Simulation summary

When out-diffusion of boron at the (110) face of rhodium (1.6 B atoms/nm², from the lowest-energy site at a depth of 2.15–4.3 Å to the lowest-energy site within 2.15 Å below the surface) is calculated with RPBE + harmonic transition-state theory on rescaled rev-vdW-DF2 geometries and vibrations (remark: not checked against measurements), the common logarithm of the first-order rate constant (s⁻¹) at 200 °C is -5.4, the common logarithm of the first-order rate constant (s⁻¹) at 300 °C is -2.2 and the common logarithm of the first-order rate constant (s⁻¹) at 400 °C is 0.1.
We ran PBEsol on a single Rh adatom at a close-packed step of V(110) (remark: the adatom is metastable, as it's lower once it enters or rearranges the surface) and found that its adsorption energy difference between the foot of the step and the terrace (step minus terrace, negative if the step is favored) is -0.655 eV.
We ran r²SCAN+rVV10 on a supported Co3 cluster on SiO2(101) in the α-cristobalite phase (NH2 density 4.9 nm⁻²) (no reaction with the surface) (remark: this method missed its lab check; may include a change of the surface itself; the surface is metastable, as it has a lower form; the flat form isn't level) and found that its E(heaped or upright) − E(flat-lying) is 0.13 eV.
We ran HSE06 on Ta at an interstitial site (Ta(i)) in α-Al2O3 (spin magnetic moments of 1 and 0 μB in charge states +4 and +3, respectively) (remark: the same atoms are lower as another defect; an unsure charge correction; one vibration describes it poorly; such barriers missed their lab check, and real ones can be far lower) and found that its classical barrier for electron capture at charge state +4 (configuration-coordinate diagram) is 1.55 eV, its nonradiative electron capture barrier in the Marcus approximation, charge state +4 before capture is 0.81 eV, its Eb,p (classical, CC diagram, q = +3 before capture) is 1.80 eV and its Eb (Marcus), hole capture, q = +3 is 0.37 eV.
We ran harmonic transition-state theory on RPBE//rev-vdW-DF2 on the conversion of surface-bound CH3NC(CH3)(O)NCH3 to Me-amd and atomic oxygen adsorbates on cobalt (0001) (Me-amd: N,N'-dimethylacetamidinate) and found that its base-10 logarithm of the forward reaction rate constant in s⁻¹ at 200 °C is 11.8, its base-10 logarithm of the forward reaction rate constant in s⁻¹ at 300 °C is 12.1, its base-10 logarithm of the forward reaction rate constant in s⁻¹ at 400 °C is 12.4 and its log10 of the reverse reaction rate per site in s⁻¹ at unit coverages and 300 °C is -2.1.
When the reaction ScCp3(g) + 3/2 [AlCl3]2(g) + 6 H2(g) → Al3Sc(s) + 3 CpH(g) + 9 HCl(g) is calculated with optB88-vdW//rev-vdW-DF2 (remark: this method missed its lab check, putting depositions too far uphill), the electronic energy change of the reaction, ΔE is 13.27 eV, the free energy of reaction, ΔGr, at 200 °C and a partial pressure of 1 bar for each gas is 10.56 eV, the free energy of reaction, ΔGr, at 300 °C and a partial pressure of 1 bar for each gas is 9.97 eV and the free energy of reaction, ΔGr, at 400 °C and a partial pressure of 1 bar for each gas is 9.41 eV.
We ran HSE06 on Al on Mg's site in Mg3CdTe4 (P-43m) (an ordered alloy) and found that its shortest Al–Te bond length, q = +1 is 2.64 Å and its Al dopant offset from the lattice site at q = +1 is 0.01 Å.
When an O atom (bonded to 4 In; 3.10 Å from the defect) at interstitial H (charge +1; as a hydroxyl; nearest metals In at 2.6 Å, In at 2.6 Å, In at 2.6 Å, In at 2.7 Å and In at 2.8 Å) in non-crystalline In2O3 is calculated with r2SCAN (remark: such values missed their lab check; a learned potential made the glass), the nuclear quadrupole coupling constant C_Q of ¹⁷O is -2.44 MHz and the quadrupolar asymmetry is 0.29.
When the reaction Al* + 3 F* + 3 HBr(g) → Al vacancy + AlBr3(g) + 3 HF(g) at a top Al atom (originally bonded to 6 F) on α-AlF3(01-12) at its sixfold-coordinated site (1.92 nm^2 surface supercell) is calculated with rev-vdW-DF2//r²SCAN+rVV10 (remark: r2SCAN+rVV10 missed its lab check on which materials etch), the overall reaction energy, normalized per atom removed is 5.54 eV.
When an In atom (bonded to 5 O; 2.72 Å from the defect) at interstitial H (charge +1; as a hydroxyl; nearest metals Ga at 2.4 Å, In at 2.6 Å, In at 2.7 Å, Zn at 2.8 Å and In at 3.0 Å) in a-InGaZnO (In:Ga:Zn = 3:1:1) is calculated with r2SCAN (remark: such values missed their lab check, which had only other elements; a learned potential made the glass), the ¹¹⁵In NMR quadrupolar coupling parameter C_Q is -150 MHz and the quadrupolar asymmetry is 0.30.
We ran r²SCAN+rVV10 on supported In_5 cluster on bare β-phase Mo2N(001) (no reaction with the surface) (remark: this method missed its lab check; the slab's magnetism may be an artefact) and found that its E(heaped or upright) − E(flat-lying) is 0.60 eV.
We ran one-shot HSE06 on r²SCAN+rVV10 orbitals and geometries on a freestanding ZrO2 membrane with (001) faces and 6 cation layers, derived from the polar oIII polymorph (Pca2_1) (polarization along the c axis, 1×2 cell, 2 added OH⁻ ions on the positive face and 2 added H⁺ ions on the negative face, 1 Sn_Zr in the 53 Å² cell, dopants in the middle layers) (remark: not checked against measurements; sensitive to the arrangement of H; the k-mesh can miss a band edge) and found that its ionization potential E_vac − E_VBM at the positively polarized surface is 7.62 eV, its ionisation energy at the polarisation's negative face is 6.58 eV, its electron affinity (positive polarization face) is 2.34 eV, its electron affinity (EA) on the face with negative polarisation charge is 1.30 eV and its calculated energy gap (counting any surface states) is 5.3 eV.
When one He atom in a-SiOₓ (x = 1.75, Si40O70 model) (at one cell's bottleneck, in a ring of 7 Si and 7 O atoms, centred 2.07 Å from the nearest atom of the undisturbed glass, closest contact He to O 2.28 Å) is calculated with rev-vdW-DF2 on r²SCAN+rVV10 geometries (remark: not checked against measurements; the glass is a bond-switching model), the permeation barrier (highest point on the lowest-barrier path through the glass, relative to the free gas) is 0.46 eV.
We ran LDA on r²SCAN+rVV10 geometries on FE PbZr0.5Ti0.5O3 (tetragonal, P4mm, (001) orientation) between the O-terminated (101) faces of two RuO2 electrodes shorted together (11 cation planes thick, ending in (Zr,Ti)O2, ordered alloy, rutile RuO2 strained to fit the film, abrupt single-domain model) (remark: the same calculation in HSE06 missed its lab check; the electrode is strained by up to 5.5%; an electrode reconstructed; sensitive to spin) and found that its Φn (P pointing away from the interface) is 1.89 eV, its electron barrier height for polarization directed toward the interface is 0.84 eV, its p-type SBH (polarization away from the interface) is 0.48 eV and its hole SBH at the interface on the head side of the polarization vector is 1.53 eV.
We ran rev-vdW-DF2 on AlH3(N(CH3)3)/Mo(110) precovered with Al at a density of 14.3 nm⁻² (cell cross-section 1.12 nm^2) and found that its adsorbate-induced work function change is -1.88 eV and its top harmonic vibrational frequency of the adsorbed species is 3043 cm^-1.
When an In atom (bonded to 6 O; 3.50 Å from the defect) at an O vacancy holding two H (charge 0; as two H on metals; the missing O was bonded to 1 In and 2 Ga; nearest metals Ga at 2.0 Å, Ga at 2.1 Å, In at 2.4 Å, In at 2.9 Å and Ga at 3.6 Å) in indium gallium oxide (amorphous, 2 In per 1 Ga) is calculated with r2SCAN (remark: such values missed their lab check, which had only other elements; a learned potential made the glass), the ¹¹⁵In NMR quadrupolar coupling parameter C_Q is -228 MHz and the quadrupolar asymmetry is 0.88.
When a defect pair of Hf replacing Y and Al replacing Y (HfY–AlY) in C-type Y2O3 (charge 0, spin 1/2, on the Y site with 6 O at a mean 2.28 Å and the Y site with 6 O at a mean 2.28 Å, about C1 symmetry, nucleus: O with 4 Y at 2.23 to 2.31 Å, 4.09 Å from the atom with the most spin) is calculated with r²SCAN on HSE06 geometries (remark: in a test radical the isotropic part was over 25% off the all-electron value), the isotropic ¹⁷O HFCC is -23.7 MHz and the axial component of the ¹⁷O hyperfine tensor, (A∥ − A_iso)/2 is -4.54 MHz.
When Pd atom adsorbed on the surface of a freestanding 1T-HfSe2 monolayer is calculated with r²SCAN+rVV10, the charge state with the lowest formation energy at midgap EF is 0.00 e.
We ran PBEsol ΔSCF on r²SCAN geometries on a defect pair of Se replacing S and Se replacing S (SeS–SeS) in molybdenite (MoS2) (#194) (2H polytype, at the measured lattice, charge 0, atom: Mo with 4 S at 2.40 Å and 2 Se at 2.51 Å, 2.5 Å from the defect) (remark: such values missed their lab check, which had only other elements) and found that its Mo 3d core-level binding energy shift from the defect-free crystal is -0.14 eV.
When Pb-substituted GaAs (F-43m, 3.12% Pb occupancy on the Ga site, 6.9×10²⁰ cm⁻³) (periodic charge-neutral doping, pristine r2SCAN lattice constants, SOC not included) is calculated with r2SCAN (remark: not checked against measurements; its carriers are neither clearly free nor bound), the ΔEV on doping (host-core aligned) is -0.005 eV, the band-unfolding weight of the VBM state is 98 %, the Pb character of the VBM is 1.2 % and the VBM exchange splitting ΔEex (minority − majority) is 0.004 eV.
We ran transition-state theory on r²SCAN+rVV10 on the reaction H2(g) + C2H5* → H* + C2H6(g) (exchange with a surface group; the molecule's H atom bonds to the surface group's C atom, and the rest of the molecule stays on the surface) at a surface In atom on otherwise clean InN(11-20) surface (with an H-terminated N neighbour, 1.40 nm² supercell) (remark: not checked against measurements) and found that its log10 of the gas-surface reaction rate in s⁻¹ per free site at a reactant gas pressure of 1 Torr and 400 °C is -6.3, its log10 of the gas-surface reaction rate in s⁻¹ per free site at a reactant gas pressure of 1 Torr and 550 °C is -4.5 and its log10 of the gas-surface reaction rate in s⁻¹ per free site at a reactant gas pressure of 1 Torr and 700 °C is -3.3.
When a parallel bilayer of MoSi2N4 with its upper layer shifted 1/6 of the cell's long diagonal from AbBcBbA AbBcBbA stacking (under a vertical pressure of 1 GPa, sites lettered from the bottom, anions in capitals, AbBcBbA BcCaCcB is at 1/3) is calculated with r²SCAN+rVV10 (remark: not checked against measurements), the energy (enthalpy) relative to AbBcBbA BcCaCcB stacking is 48.82 meV per unit cell, the interlayer distance between facing atomic planes is 3.137 Å and the out-of-plane potential difference (top minus bottom, in vacuum) is 34.9 mV.
When the band of the antisymmetric C-H stretch of CH3 bonded to Si (2 modes per cell) at the reacting site after the step Ga(CH3)3(g) → Ga(CH3)2* + CH3* (at two bonded surface atoms (bare Si and bare Si)) on otherwise H-covered Si(110) (1.3 nm² cell) is calculated with r²SCAN+rVV10 (remark: not checked against measurements; the product may have lower forms), the absolute IR intensity A per cell (E-field perpendicular to the surface) is 0.0 km/mol.
When a C atom (in C6H18N3Sn; bonded to 3 H and N; one of 6 alike) of reacted Sn(NMe2)4 (split into C6H18N3Sn (on Ge) and C2H6N (on Ge)) on bare Ge(100) slab with p(2×2) dimer buckling (areal coverage of 0.78 per square nanometer) is calculated with r²SCAN on r²SCAN+rVV10 geometries (remark: other products may be lower), the Bader atomic charge q(C) in the electronic ground state is 0.25 e, the Bader charge of C with the core hole (hole charge included) is -0.82 e, the gain in QTAIM electron population of the adsorbate due to the core hole (exaggerates the charge transfer) is 0.22 and the CLS_max − CLS_min for C 1s over like atoms (initial state) is 0.53 eV.